First-principles data

Within rev-vdW-DF2, SiH₂Cl₂* → SiH₂Cl* + Cl* on Ru/Si-terminated RuSi(110) (CsCl-type) with 12.3 O per nm² already adsorbed (0.97 nm² cell) (remark: this method missed its lab check on clean surfaces' barriers; the surface itself rearranges; it may split as it lands; the layer has a lower arrangement that the search missed; the layer rearranges into a higher form than its reference, and a lower one may exist; the search may have missed a lower arrangement of the layer; may include a further rebuilding of the surface; only an estimate, as no saddle converged) is found to have an energy barrier for the surface reaction from the adsorbed initial state of 2.07 eV.

Within r²SCAN+rVV10, a surface N atom (bonded to 5 Ti, and to Al of the adsorbate; 0.1 Å below the adsorbate-free surface's top heavy atom) beside the adsorbed product of the step AlMe2* → AlMe* + Me* (earlier: AlMe3 monomer dissociates at its bond to Me) on pristine TiN(100) (coverage 0.86 per nm²) (remark: the program warned about the relaxation's electronic state; the product may have lower forms) is found to have a N-Ti bond length (min) of 2.03 Å, a longest N-Ti bond distance of 2.20 Å and a distance from surface N to the bonded Al atom of the adsorbate of 1.93 Å.

gaseous HfCl3(hmds) (name: (bis(trimethylsilyl)amido)trichlorohafnium) was studied in ωB97M-V without VV10//ωB97X-D3(BJ), where its μ equals 3.86 D.

Within GGA-PBEsol, gallium diffusion along the Σ5 (310)[001] symmetric tilt grain boundary in fcc copper (remark: the same calculation in r2SCAN missed its lab check) is found to have a substitutional Ga energy relative to the most stable Ga site there of 0.00 eV, an energy of substitutional Ga paired with an Cu-site vacancy, relative to the lowest-energy Ga state there of 0.59 eV and an interstitial or interstitialcy Ga defect energy, with the most stable Ga state there as zero of 0.31 eV.

Within DD-r²SCAN, Sc on the Zn site in cubic zinc sulfide (net spin 0 μB at charge +1 and 1 μB at charge 0) (remark: such values missed their lab check) is found to have an energy released on relaxing charge state +1 from the equilibrium geometry of charge state 0 to its own of 0.37 eV, a S (q = +1, from the q = 0 geometry) of 12, an accepting-mode phonon energy ħΩ for charge state +1, along the +1/0 configuration coordinate of 30 meV, an energy released on relaxing charge state 0 from the equilibrium geometry of charge state +1 to its own of 0.36 eV, a S (q = 0, from the q = +1 geometry) of 11 and an accepting-mode phonon energy ħΩ for charge state 0, along the +1/0 configuration coordinate of 29 meV.

the gas-phase electron-impact dissociative ionization La(NCO)₃ + e⁻ → NCO⁺ + La(NCO)₂ + 2e⁻ was studied in r²SCAN-D4//ωB97X-D3(BJ) (remark: not checked against measurements), where its thermodynamic energy threshold E_thr at 0 K equals 16.79 eV.

Within GGA-PBEsol, the band of the Si-O stretch of O bonded to Hf and Si (mixed with the bend of OH bonded to Hf and Si; one mode per cell) at the reacting site after the step O-HfCl2(OH)* + H2O → O-HfCl(OH)2* + HCl (earlier: HfCl4 binds at O-H and loses Cl as HCl, then H2O replaces the grafted group's Cl with OH, releasing HCl) on (101)-oriented alpha-cristobalite SiO₂ with 4.9 Q3 Si-OH surface sites per nm² (1.6 nm² cell) (remark: the product may have lower forms) is found to have an average length of the bonds undergoing the stretching vibration of 1.625 Å.

Within rev-vdW-DF2//r²SCAN+rVV10, the ligand transfer O* + TaF5 → O-TaF4* + F*, which hands F to a top Mo atom (originally bonded to 6 O) on MoO₃(010) (α phase, bare surface) (1.29 nm² cell) (remark: not checked against measurements; the slab may be too thin) is found to have an adsorption energy E_ads prior to reaction, with negative values for exothermic adsorption of -0.55 eV and a reaction energy from the separated reactants to the product, at the best site found of -0.03 eV.

Within LAK on r²SCAN geometries, an O atom (bonded to 4 In; 3.00 Å from the defect) at an O vacancy holding one H (charge +1; as H on metal; the missing O was bonded to 3 In and 1 Zn; nearest metals In at 1.9 Å, In at 2.3 Å, In at 2.3 Å, Zn at 2.7 Å and In at 3.3 Å) in amorphous ternary oxide containing indium and zinc in a mole ratio of 2 to 1 (remark: such values missed their lab check; a learned potential made the glass) is found to have an electric quadrupole coupling constant C_Q of the O-17 nucleus of 2.31 MHz.

the gas-phase protolysis Co(CH2CHCH2)(CO)3 + HN(CH3)2 → Co(N(CH3)2)(CO)3 + CH3CHCH2 was studied in PBE0-D3(BJ)//ωB97X-D3(BJ) (remark: the same calculation in ωB97M-V missed its lab check on activation energies), where its singlet TS enthalpy relative to isolated reactants (T = 298 K) equals 85.9 kJ mol⁻¹.

Within r²SCAN+rVV10//rev-vdW-DF2, CH4 adsorbed on Ir(211) precovered with 8.2 CH3 per nm² (1.09 nm² cell) (remark: the same calculation in rev-vdW-DF2 missed its lab check on clean surfaces) is found to have a chemisorption or physisorption energy (negative if bound) of -0.15 eV and an E_ads − E_ads(clean surface), positive if weaker of 0.21 eV.

An O atom (bonded to 3 In and 1 Zn at 2.10 to 2.45 Å) in amorphous ternary oxide containing indium and zinc in a mole ratio of 1 to 2 (defect-free, quenched sample 6) was studied in HSE06 on r²SCAN geometries (remark: such values missed their lab check; a learned potential made the glass), where its electric quadrupole coupling constant C_Q of the O-17 nucleus equals 4.06 MHz.

Within r²SCAN, one impact of a neutral 50 eV Ar atom on fluorinated (-111) surface of monoclinic HfO₂, carrying 18.3 F per nm², after 4.6 exchanges per nm², each of an O for 2 F (incident along the normal, on a line that passes 0.85 Å from F 2.1 Å below the top and 1.61 Å from Hf 2.9 Å below the top, slab at 0 K) (remark: not checked against measurements; one trajectory, not a mean; too near zero to tell its sign) is found to have a net impact-induced energy change after slab relaxation, counting departed species at rest and taking the unimpacted slab plus free projectile as zero of 0.48 eV.

Within r²SCAN+rVV10, a surface Ti atom (bonded to 5 O, and to I of the adsorbate; 1.6 Å below the adsorbate-free surface's top heavy atom; one of 3 alike) beside intact adsorbed HfI4 on hydroxylated anatase TiO₂ (001) facet with 4.7 singly coordinated OH groups per nm² (coverage 0.78 per nm²) (remark: the real surface's full reconstruction is left out) is found to have a Ti-O bond length (min) of 1.85 Å, a longest Ti-O bond distance of 1.97 Å and a distance from surface Ti to the bonded I atom of the adsorbate of 3.07 Å.

an O vacancy with added S near the interface of HfO2/SiO2 on Si0.75Ge0.25(001) strained to Si (0.1 Å into the amorphous SiO2 from interface 1, the upper (001) face of Si0.75Ge0.25 against SiO2) was studied in HISS (remark: one site in one model; not checked against measurements), where its passivation reaction energy (negative if exothermic) exchanging atoms with orthorhombic S8 (Fermi level at mid-gap of Si0.75Ge0.25) equals -1.00 eV and its passivation reaction energy (negative if exothermic) from H2S, releasing H2 (Fermi level at mid-gap of Si0.75Ge0.25) equals -0.50 eV.

Within optB88-vdW//rev-vdW-DF2, BOC(CH₃)(CHC(CH₃)(O))* → acac* + B* on the Pt(111) surface (acac: acetylacetonate) (remark: the same calculation in rev-vdW-DF2 missed its lab check) is found to have an energy barrier for the surface reaction from the adsorbed initial state of 1.65 eV.

Within r²SCAN, an additional nickel atom in the amorphous Y₂O₃ matrix (charge +1, Fermi level at mid-gap, mean over cells' lowest sites) (remark: not checked against measurements; a learned potential made the glass; the glass settled further in some cells) is found to have an E_sol vs. bulk Ni of 0.92 eV and an E_sol vs. isolated Ni atom of -3.67 eV.

Within r²SCAN, an O atom (bonded to 1 In and 2 Ga; to 3 Ga without the defect; 2.46 Å from the defect) at interstitial H (charge -1; as a hydroxyl; nearest metals Ga at 2.4 Å, Ga at 2.5 Å, In at 2.6 Å, Ga at 2.7 Å and In at 2.9 Å) in amorphous InGaZnO_x (In/Ga/Zn molar ratio 2/3/1) (remark: such values missed their lab check; a learned potential made the glass; it may ionize in a larger cell; metals trap two of the electrons, and in HSE06 such forms are almost never as stable as charge +1) is found to have an electric quadrupole coupling constant C_Q of the O-17 nucleus of 5.36 MHz and an EFG tensor asymmetry of 0.18.

Within r²SCAN+rVV10, the reaction SiH3CH3(g) + H* → SiH2CH3* + H2(g) (exchange with a surface group; the two bonds swap partners) at a surface Ge atom on H-covered Ge(110) (1.36 nm² cell) (remark: not checked against measurements) is found to have an activation barrier from the adsorbed state of 2.22 eV, a transition-state energy relative to the separated reactants of 2.03 eV, a backward barrier from the adsorbed products of 2.34 eV and a ΔE‡_overall, largest rise from any state to a subsequent one, desorption step included of 2.22 eV.

an additional silver atom in the amorphous Zn₂SiO₄ matrix (mean over cells' lowest sites) was studied in r²SCAN (remark: not checked against measurements; a learned potential made the glass; a charge between them is left out, as it didn't stay on the guest), where its (+/-) transition level above the valence band equals 2.60 eV.

Within r²SCAN on HSE06 geometries, Ge on La's site next to N on O's site in hexagonal La2O3 [P-3m1] (charge +1, spin 1/2, on the O site with 4 La at a mean 2.39 Å, about C1 symmetry, nucleus: La with 7 O at 2.34 to 2.88 Å and 1 N at 3.04 Å, 3.04 Å from the atom with the most spin) (remark: this charge is never the stable one; the isotropic part lacks core polarization) is found to have a ¹³⁹La Fermi contact hyperfine coupling of -13.1 MHz and an anisotropic HF constant b of ¹³⁹La (defined by A∥ = a + 2b) of -0.28 MHz.

Ga on Al's site next to Zn on Al's site in wurtzite AlN [P63mc] (charge 0, spin 1/2, about Cs symmetry, nucleus: Ga with 4 N at 1.94 to 1.95 Å, part of the defect, 4.9 Å from the atom with the most spin) was studied in DD-PBE0 on HSE06 geometries (remark: the isotropic part lacks core polarization), where its ⁶⁹Ga isotropic hyperfine coupling equals -11.2 MHz and its dipolar hyperfine coupling T(⁶⁹Ga) (A∥ = A_iso + 2T) equals 3.14 MHz.

The reaction O-H* + MgCp2 → O-Mg(C5H5)* + CpH (first ligand exchange) on hydroxylated bixbyite In₂O₃(111) surface with a bridging OH density of 3.4 nm⁻² (1.78 nm² cell) was studied in transition-state theory on rev-vdW-DF2//r²SCAN+rVV10 (remark: r2SCAN+rVV10 missed its lab check on barriers; a higher saddle may lie on the way; a lower path may exist), where its log10 of the surface reaction rate constant in s⁻¹, starting from the adsorbed state, at 100 °C equals -1.5, its log10 of the surface reaction rate constant in s⁻¹, starting from the adsorbed state, at 200 °C equals 1.5, its log10 of the surface reaction rate constant in s⁻¹, starting from the adsorbed state, at 300 °C equals 3.4 and its log10 of the surface reaction rate constant in s⁻¹, starting from the adsorbed state, at 400 °C equals 4.8.

SiH₃Cl adsorbed on (112)-oriented, Si-terminated tetragonal WSi₂ after predeposition of 14.5 Si atoms per nm² (1.24 nm² cell) was studied in rev-vdW-DF2 (remark: the surface itself rearranges; the layer rearranges into a lower form than its reference; an adsorbed state may be short-lived; the search may have missed a lower arrangement of the layer), where its r(Si–H) within the adsorbate equals 1.49 Å and its r(Si–Cl) within the adsorbate equals 2.08 Å.

Within rev-vdW-DF2, the reaction Hf(CH3)(NH2)Cp2* → Hf(NH2)Cp2* + CH3* on Hf/N-terminated HfN(100) (remark: this method missed its lab check) is found to have an energy barrier for the surface reaction from the adsorbed initial state of 0.63 eV.

A substitutional Ta dopant in molybdenum [Im-3m] (108-site supercell) was studied in r²SCAN, where its local magnetic moment on Ta equals 0.00 μB.

Within r²SCAN+rVV10, the etch step *Ga + *OH + HI(g) → *Ga-I + H2O(g) (HI turning OH into H2O) on hydroxylated β-Ga2O3(010), with 5.8 terminal OH and 5.8 bridging OH per nm² (1.37 nm² cell) is found to have a slab HOMO energy vs. vacuum before the reaction step of -6.92 eV, an E_LUMO (slab, before reaction, vs. vacuum) of -3.52 eV, an E_HOMO − E_vac of the slab (after the step, any gaseous product desorbed) of -6.34 eV and a vacuum-referenced energy of the slab's lowest unoccupied state after reaction and desorption of any volatile product of -4.05 eV.

A Zn atom (bonded to 4 O at 1.89 to 2.09 Å) in amorphous In-Ga-Zn oxide (In:Ga:Zn = 3:1:1) (defect-free, quenched sample 6) was studied in r²SCAN (remark: such values missed their lab check; a learned potential made the glass), where its ⁶⁷Zn NQCC (C_Q) equals -25.4 MHz and its EFG tensor asymmetry equals 0.20.

Within HSE06 ΔSCF on r²SCAN geometries, a complex of the Al vacancy and F on the O site in rhombohedral perovskite lanthanum aluminate (charge -2, atom: Al with 5 O at 1.83 to 1.90 Å and 1 F at 1.87 Å, 1.9 Å from the defect) (remark: such values missed their lab check, which had only other elements) is found to have an EB(Al 2p) − EB(Al 2p, perfect crystal) of 0.12 eV.

GaN in the flat-layer P6_3/mmc-type hexagonal structure (planarity imposed), with Ca on 16.7% and Zr on 16.7% of cation sites (clamped to the wurtzite phase's (0001) plane at -2% biaxial strain, one quasi-random Ga32Ca8Zr8N48 cell) was studied in r²SCAN (remark: the same calculation in HSE06 missed its lab check), where its calculated band-gap energy (counting any defect levels) equals 1.81 eV.

Within r²SCAN, an O atom (bonded to 2 In and 2 Zn; 2.84 Å from the defect) at an O vacancy holding two H (charge +2; as one H on metal and a hydroxyl; the missing O was bonded to 4 In; nearest metals In at 2.2 Å, In at 2.2 Å, In at 2.5 Å, Zn at 3.0 Å and In at 3.1 Å) in amorphous InGaZnO_x (In/Ga/Zn molar ratio 2/1/3) (remark: such values missed their lab check; a learned potential made the glass; includes a lasting rearrangement of the glass) is found to have an electric quadrupole coupling constant C_Q of the O-17 nucleus of 1.82 MHz and an EFG tensor asymmetry of 0.89.

The Zn vacancy in zinc-blende ZnSe (charge -2, no free-carrier scattering, 1e20 defects/cm³) was studied in r²SCAN + T-matrix and Boltzmann transport (remark: this method missed its lab check on dopants that give free carriers; the defect's scattering is probably a little low; a lower structure may have been missed; this charge state may not be the stable one), where its reduction in lattice thermal conductivity at 300 K equals 38 % and its 300 K thermal resistivity rise due to defects equals 34 m K/kW.